DFT results

formula, symmetry, system, method, remark, result
SrNi2V2O8, R-3, "neutral vanadium-site vacancy (v_V), 52-atom cell", r2SCAN, -, mean radial displacement of the defect's first coordination shell (positive outward) -0.138 Å; displacement d_max of the most displaced host atom 1.558 Å
La4Ni3Sb8, P-4m2, "neutral La-site vacancy (V_La) (13-fold site), 30-atom cell", r2SCAN, -, mean radial displacement of the defect's first coordination shell (positive outward) 0.008 Å; displacement d_max of the most displaced host atom 0.363 Å
CaMnAsH, P4/nmm, "neutral Ca vacancy, 32-atom cell", r2SCAN, -, mean radial displacement of the defect's first coordination shell (positive outward) 0.239 Å; displacement d_max of the most displaced host atom 0.241 Å
Mg2ZnSb2, P3m1, "neutral Mg antisite on the Zn site (Mg_Zn), 45-atom cell", r2SCAN, -, mean radial displacement of the defect's first coordination shell (positive outward) 0.061 Å; displacement d_max of the most displaced host atom 0.143 Å
CdZn3S2Te2, Pm, "neutral S-site vacancy (V_S) (next to 2 Cd and 2 Zn), 32-atom cell", r2SCAN, -, mean radial displacement of the defect's first coordination shell (positive outward) -0.202 Å; displacement d_max of the most displaced host atom 0.688 Å
Cd6S5Te, Cm, "neutral Cd-site vacancy (V_Cd) (site 1 of 6), 36-atom cell", r2SCAN, -, mean radial displacement of the defect's first coordination shell (positive outward) -0.058 Å; displacement d_max of the most displaced host atom 0.202 Å
Sn3PtS7Te, R3m, "neutral S-site vacancy (V_S) (site 2 of 3), 24-atom cell", HSE06, -, mean radial displacement of the defect's first coordination shell (positive outward) 0.073 Å; displacement d_max of the most displaced host atom 0.486 Å
LaPdCd, P31m, "neutral Cd vacancy, 27-atom cell", r2SCAN, -, mean radial displacement of the defect's first coordination shell (positive outward) 0.001 Å; displacement d_max of the most displaced host atom 0.136 Å
Rb4AuBr3, Cmmm, "neutral Au antisite on the Br site (Au_Br) (site 2 of 2), 32-atom cell", r2SCAN, -, mean radial displacement of the defect's first coordination shell (positive outward) 0.020 Å; displacement d_max of the most displaced host atom 0.022 Å
Tl5Te2Br, I4/mcm, "neutral Tl-site vacancy (V_Tl) (12-fold site), 32-atom cell", r2SCAN, -, mean radial displacement of the defect's first coordination shell (positive outward) -0.033 Å; displacement d_max of the most displaced host atom 0.162 Å
Zr4Co7Ge6, Im-3m, "neutral Co-site vacancy (V_Co) (4-fold site), 34-atom cell", r2SCAN, -, mean radial displacement of the defect's first coordination shell (positive outward) -0.061 Å; displacement d_max of the most displaced host atom 0.062 Å
ScPd5Sb, P4/mmm, "neutral Sc antisite on the Sb site (Sc_Sb), 28-atom cell", r2SCAN, -, mean radial displacement of the defect's first coordination shell (positive outward) 0.005 Å; displacement d_max of the most displaced host atom 0.029 Å
Au8Ag3In2, Cmmm, "neutral Ag antisite on the In site (Ag_In), 26-atom cell", r2SCAN, -, mean radial displacement of the defect's first coordination shell (positive outward) -0.006 Å; displacement d_max of the most displaced host atom 0.021 Å
Cd3Zn3S4Te2, P3m1, "neutral Te-site vacancy (V_Te) (site 2 of 2), 36-atom cell", HSE06, -, mean radial displacement of the defect's first coordination shell (positive outward) -0.400 Å; displacement d_max of the most displaced host atom 0.840 Å
La2Pd4Ge3As, P4mm, "neutral La-site vacancy (V_La) (next to 4 As, 4 Ge and 8 Pd), 30-atom cell", r2SCAN, -, mean radial displacement of the defect's first coordination shell (positive outward) -0.007 Å; displacement d_max of the most displaced host atom 0.031 Å
Pt4Ag5, I4/mmm, "neutral Pt antisite on the Ag site (Pt_Ag) (next to 6 Ag and 6 Pt), 27-atom cell", r2SCAN, -, mean radial displacement of the defect's first coordination shell (positive outward) -0.011 Å; displacement d_max of the most displaced host atom 0.034 Å
Na4TiO4, P-1, "neutral Na-site vacancy (V_Na) (site 1 of 4), 36-atom cell", r2SCAN, -, mean radial displacement of the defect's first coordination shell (positive outward) 0.133 Å; displacement d_max of the most displaced host atom 0.180 Å
Ge5Si7C4, P1, "neutral Si-site vacancy (V_Si) (site 1 of 7), 32-atom cell", r2SCAN, doubtful: a label or description may not fit the structure that was computed, mean radial displacement of the defect's first coordination shell (positive outward) -0.508 Å
Y4AsSe3, Pm-3m, "neutral As vacancy, 32-atom cell", r2SCAN, -, mean radial displacement of the defect's first coordination shell (positive outward) 0.053 Å; displacement d_max of the most displaced host atom 0.053 Å
BaSr2CrF8, P-1, "neutral Ba-on-Sr antisite, 36-atom cell", HSE06, -, mean radial displacement of the defect's first coordination shell (positive outward) 0.101 Å; displacement d_max of the most displaced host atom 0.161 Å
Ti6Ru7Al16, Fm-3m, "neutral Ru vacancy (site 2 of 2), 29-atom cell", r2SCAN, -, mean radial displacement of the defect's first coordination shell (positive outward) -0.013 Å; displacement d_max of the most displaced host atom 0.577 Å
TaPd6Zn, P4/mmm, "neutral Pd vacancy (next to 8 Pd and 4 Zn), 32-atom cell", r2SCAN, -, mean radial displacement of the defect's first coordination shell (positive outward) -0.015 Å; displacement d_max of the most displaced host atom 0.033 Å
Ti5In2Sb, I4/mmm, "neutral Sb-site vacancy (V_Sb), 32-atom cell", r2SCAN, -, mean radial displacement of the defect's first coordination shell (positive outward) 0.004 Å; displacement d_max of the most displaced host atom 0.037 Å
Li2BaMnV2O8, P-3, "neutral vanadium antisite on the Li site, 42-atom cell", HSE06, -, mean radial displacement of the defect's first coordination shell (positive outward) -0.073 Å; displacement d_max of the most displaced host atom 0.102 Å
CoAlSi, P2_1/m, "neutral Si-site vacancy (V_Si), 36-atom cell", r2SCAN, -, mean radial displacement of the defect's first coordination shell (positive outward) -0.041 Å; displacement d_max of the most displaced host atom 0.248 Å
TiNiC, P-62m, "neutral Ti-on-Ni antisite, 27-atom cell", r2SCAN, -, mean radial displacement of the defect's first coordination shell (positive outward) 0.016 Å; displacement d_max of the most displaced host atom 0.122 Å
Fe3Ir, Fm-3m, "neutral Fe antisite on the Ir site (Fe_Ir), 32-atom cell", r2SCAN, -, mean radial displacement of the defect's first coordination shell (positive outward) -0.028 Å; displacement d_max of the most displaced host atom 0.028 Å
InGa2Al4P7, Imm2, "neutral P vacancy (site 3 of 7), 28-atom cell", r2SCAN, -, mean radial displacement of the defect's first coordination shell (positive outward) -0.104 Å; displacement d_max of the most displaced host atom 0.891 Å
IrNi14Ga, Amm2, "neutral Ni vacancy (site 6 of 7), 48-atom cell", PBEsol, -, mean radial displacement of the defect's first coordination shell (positive outward) -0.029 Å; displacement d_max of the most displaced host atom 0.083 Å
CrPd9Cu2, P4/mmm, "neutral Pd vacancy (site 3 of 4), 48-atom cell", PBEsol, not the ground state, mean radial displacement of the defect's first coordination shell (positive outward) -0.045 Å; displacement d_max of the most displaced host atom 0.077 Å
ScHfIrPd, F-43m, "neutral Hf antisite on the Pd site (Hf_Pd), 32-atom cell", r2SCAN, -, mean radial displacement of the defect's first coordination shell (positive outward) 0.045 Å; displacement d_max of the most displaced host atom 0.050 Å
Fe12CoGe3, Pm-3m, "neutral Ge antisite on the Fe site (Ge_Fe) (site 1 of 3), 32-atom cell", PBEsol, -, mean radial displacement of the defect's first coordination shell (positive outward) 0.022 Å; displacement d_max of the most displaced host atom 0.022 Å